Calculated properties

TiN(111) with a full layer of O in the places of the next N, and H on one O in three, carrying the product of O-H* + MoO₂Br₂ → O-MoO₂Br* + HBr, H2 adsorbed, 10 Pa gas pressure, 0.93 nm² cell by transition-state theory on rev-vdW-DF2//r²SCAN+rVV10 (remark: not checked against measurements; the reference surface relaxed to a lower form) → log10 of the equilibrium fractional coverage by the intact molecule, ignoring reactions (250 °C) -7.0
amorphous Si3N4 with 4.3 NH2 and 4.3 NH per nm², tetrakis(dimethylamido)hafnium adsorbed on a full inhibitor layer of (3-aminopropyl)triethoxysilane (bound by APTES → SiC9H22NO3* + H*; 1.7 per nm²), less one molecule per cell,, 1.16 nm² cell, gas at 10 Pa by transition-state theory on r²SCAN+rVV10 (remark: not checked against measurements; one patch of a glass that a learned potential made; the slab has a lower form; with estimated vibrations) → log10 of the equilibrium fractional coverage by the intact molecule, ignoring reactions (250 °C) -11.2
amorphous Al2O3 with 7.2 OH per nm², trimethylindium adsorbed on a full inhibitor layer of (dimethylamino)trimethylsilane (bound by SiMe3(NMe2) + H* → SiC3H9* + C2H7N; 2.7 per nm²), 1.11 nm² cell, gas at 10 Pa by transition-state theory on ωB97M-V//r²SCAN+rVV10 (remark: not checked against measurements; one patch of a glass that a learned potential made; the slab has a lower form; with estimated vibrations) → log10 of the equilibrium fractional coverage by the intact molecule, ignoring reactions (250 °C) -6.3
wurtzite-phase ZnO(0001) hydroxylated to a coverage of 5.6 bridge-bonded OH per nm², tetrakis(dimethylamido)hafnium adsorbed on a full inhibitor layer of (dimethylamino)trimethylsilane (bound by SiMe3(NMe2) + H* → SiC3H9* + C2H7N; 2.8 per nm²), 10 Pa gas pressure, 1.44 nm² cell by transition-state theory on optB88-vdW//r²SCAN+rVV10 (remark: not checked against measurements; the polar slab has an unscreened field; with estimated vibrations) → log10 of the equilibrium fractional coverage by the intact molecule, ignoring reactions (250 °C) -8.8
bare (010) surface plane of NiSi (Pnma indexing, shortest cell edge along b), tricarbonyl(trimethylenemethane)ruthenium adsorbed on a full inhibitor layer of butanethiol (bound by BuSH → C4H9S* + H*; 4.4 per nm²), 10 Pa gas pressure, 1.13 nm² cell by transition-state theory on optB88-vdW//r²SCAN+rVV10 (remark: not checked against measurements; the slab has a lower form; with estimated vibrations) → log10 of the equilibrium fractional coverage by the intact molecule, ignoring reactions (250 °C) -7.2
amorphous SiO2 with 4.1 OH per nm², bis(ethylcyclopentadienyl)ruthenium adsorbed on a full inhibitor layer of phenol (bound by phenol + OH* → C6H5O* + H2O; 4.1 per nm²), 1.45 nm² cell, gas at 10 Pa by transition-state theory on optB88-vdW//r²SCAN+rVV10 (remark: not checked against measurements; one patch of a glass that a learned potential made; the slab has a lower form; with estimated vibrations) → log10 of the equilibrium fractional coverage by the intact molecule, ignoring reactions (250 °C) -4.0
bare amorphous HfO2, tricarbonyl(trimethylenemethane)ruthenium adsorbed on a full inhibitor layer of aniline (bound by aniline → C6H6N* + H*; 1.7 per nm²), 1.19 nm² cell, gas at 10 Pa by transition-state theory on rev-vdW-DF2//r²SCAN+rVV10 (remark: not checked against measurements; one patch of a glass that a learned potential made; with estimated vibrations) → log10 of the equilibrium fractional coverage by the intact molecule, ignoring reactions (250 °C) -8.3
Cu2O(100) with 5.6 bridging OH per nm² (a model of copper's native oxide), carrying the product of O-H* + Ru(EtCp)(NC4H4) → O-Ru(EtCp)* + pyrrole, H2 adsorbed, 10 Pa gas pressure, 1.43 nm² cell by transition-state theory on HSE06-D3(BJ)//r²SCAN+rVV10 (remark: not checked against measurements; the precursor's own reaction is doubtful) → log10 of the equilibrium fractional coverage by the intact molecule, ignoring reactions (250 °C) -7.5
clean Mo(110), tris(tert-butoxy)(hydroxy)silane adsorbed on a full inhibitor layer of butanethiol (bound by BuSH → C4H9S* + ½ H2; 5.9 per nm²), 10 Pa gas pressure, 1.54 nm² cell by transition-state theory on optB88-vdW//r²SCAN+rVV10 (remark: not checked against measurements; with estimated vibrations) → log10 of the equilibrium fractional coverage by the intact molecule, ignoring reactions (250 °C) -8.0
clean Co(0001), tetrakis(dimethylamido)hafnium adsorbed on a full inhibitor layer of butylphosphonic acid (bound by BuPO3H2 → PC4H10O3* + ½ H2; 5.4 per nm²), 10 Pa gas pressure, 1.47 nm² cell by transition-state theory on rev-vdW-DF2//r²SCAN+rVV10 (remark: not checked against measurements; with estimated vibrations) → log10 of the equilibrium fractional coverage by the intact molecule, ignoring reactions (250 °C) -11.2
clean Cu(111), bis(2,4-dimethylpentadienyl)ruthenium adsorbed on a full inhibitor layer of aniline (bound by aniline → C6H6N* + ½ H2; 5.4 per nm²), 10 Pa gas pressure, 1.48 nm² cell by transition-state theory on rev-vdW-DF2//r²SCAN+rVV10 (remark: not checked against measurements; with estimated vibrations) → log10 of the equilibrium fractional coverage by the intact molecule, ignoring reactions (250 °C) -11.5
bare Ru(0001), RuO4 adsorbed on a full inhibitor layer of 1-octanethiol (bound by OctSH → C8H17S* + ½ H2; 5.7 per nm²), less one molecule per cell,, 1.57 nm² cell, gas at 10 Pa by transition-state theory on rev-vdW-DF2//r²SCAN+rVV10 (remark: not checked against measurements; its electronic state is in doubt; the reference layer relaxed to a lower form; with estimated vibrations) → log10 of the equilibrium fractional coverage by the intact molecule, ignoring reactions (250 °C) 0.0
amorphous MoO₃ with 4.1 OH/nm² (model of the native oxide on Mo), bis(ethylcyclopentadienyl)ruthenium adsorbed on a full inhibitor layer of butylphosphonic acid (bound by BuPO3H2 + OH* → PC4H10O3* + H2O; 3.4 per nm²), less one molecule per cell,, 10 Pa gas pressure, 1.46 nm² cell by transition-state theory on r²SCAN+rVV10 (remark: not checked against measurements; may be too low, as electrons probably enter the slab's coarsely sampled conduction band; one patch of a glass that a learned potential made; the reference layer relaxed to a lower form; with estimated vibrations) → log10 of the equilibrium fractional coverage by the intact molecule, ignoring reactions (250 °C) -4.9
amorphous WO3 with 4.1 OH per nm² (a model of tungsten's native oxide), H2O adsorbed on a full inhibitor layer of ethanol (bound by EtOH + OH* → C2H5O* + H2O; 3.4 per nm²), 1.46 nm² cell, gas at 10 Pa by transition-state theory on optB88-vdW//r²SCAN+rVV10 (remark: r2SCAN+rVV10 missed its lab check on layers' densities and losses; one patch of a glass that a learned potential made) → log10 of the equilibrium fractional coverage by the intact molecule, ignoring reactions (250 °C) -7.4
bare W(110), tetrakis(dimethylamido)hafnium adsorbed on a full inhibitor layer of acetone (bound by acetone → C3H5O* + ½ H2; 4.7 per nm²), less one molecule per cell,, 1.48 nm² cell, gas at 10 Pa by transition-state theory on rev-vdW-DF2//r²SCAN+rVV10 (remark: not checked against measurements; with estimated vibrations) → log10 of the equilibrium fractional coverage by the intact molecule, ignoring reactions (250 °C) -8.5
disordered RuO₂ on Ru(0001) with an OH density of 3.8 nm⁻² (ruthenium native-oxide model), 3-hexyne adsorbed, 10 Pa gas pressure, 1.57 nm² cell by transition-state theory on optB88-vdW//r²SCAN+rVV10 (remark: not checked against measurements; its electronic state is in doubt; one patch of a glass that a learned potential made) → log10 of the equilibrium fractional coverage by the intact molecule, ignoring reactions (250 °C) -3.5
2×1 reconstruction of the Si₀.₅Ge₀.₅ (100) surface terminated with one hydrogen per dimerized atom, tetrakis(ethylmethylamido)hafnium adsorbed, 10 Pa gas pressure, 1.22 nm² cell by transition-state theory on rev-vdW-DF2//r²SCAN+rVV10 (remark: not checked against measurements; crowded by its periodic images; one random arrangement of the alloy) → log10 of the equilibrium fractional coverage by the intact molecule, ignoring reactions (250 °C) -8.7
bare WC(0001), ending in W, tetrakis(dimethylamido)hafnium adsorbed on a full inhibitor layer of aniline (bound by aniline → C6H6N* + ½ H2; 3.4 per nm²), 0.88 nm² cell, gas at 10 Pa by transition-state theory on rev-vdW-DF2//r²SCAN+rVV10 (remark: not checked against measurements; crowded by its periodic images; the layer has a lower form; with estimated vibrations) → log10 of the equilibrium fractional coverage by the intact molecule, ignoring reactions (250 °C) -7.8
(3 OH + 1 H₂O) per 4 top Ga atoms on GaN(0001), MoCl5 adsorbed, 10 Pa gas pressure, 1.05 nm² cell by transition-state theory on optB88-vdW//r²SCAN+rVV10 (remark: not checked against measurements; a lower, reacted state exists; includes a surface proton's move; the polar slab has an unscreened field; the slab has a lower form) → log10 of the equilibrium fractional coverage by the intact molecule, ignoring reactions (250 °C) 0.0
pristine TiC(100), bis(ethylcyclopentadienyl)ruthenium adsorbed on a full inhibitor layer of butanethiol (bound by BuSH → C4H9S* + H*; 2.5 per nm²), 10 Pa gas pressure, 1.21 nm² cell by transition-state theory on rev-vdW-DF2//r²SCAN+rVV10 (remark: not checked against measurements; with estimated vibrations) → log10 of the equilibrium fractional coverage by the intact molecule, ignoring reactions (250 °C) -6.3
bare cubic TaN(100), distorted, bis(ethylcyclopentadienyl)ruthenium adsorbed, 10 Pa gas pressure, 1.54 nm² cell by transition-state theory on optB88-vdW//r²SCAN+rVV10 (remark: not checked against measurements; a structure isn't fully relaxed; its electronic state is in doubt; the ideal slab's distortion is peculiar to this cell) → log10 of the equilibrium fractional coverage by the intact molecule, ignoring reactions (250 °C) -3.6
wurtzite CoO(0001) with 5.7 bridging OH per nm² (a model of cobalt's native oxide), HfCl4 adsorbed on a full inhibitor layer of butanethiol (bound by BuSH + OH* → C4H9S* + H2O; 5.7 per nm²), less one molecule per cell,, 1.40 nm² cell, gas at 10 Pa by transition-state theory on rev-vdW-DF2//r²SCAN+rVV10 (remark: not checked against measurements; this method nearly closes the oxide's gap; with estimated vibrations) → log10 of the equilibrium fractional coverage by the intact molecule, ignoring reactions (250 °C) -8.6
hydroxylated monoclinic ZrO2(-111), with 4.5 bridging OH per nm², carrying the product of O-H* + MoCp2H2 → O-MoH2(C5H5)* + CpH, H2 adsorbed, 10 Pa gas pressure, 1.33 nm² cell by transition-state theory on HSE06-D3(BJ)//r²SCAN+rVV10 (remark: not checked against measurements) → log10 of the equilibrium fractional coverage by the intact molecule, ignoring reactions (250 °C) -7.8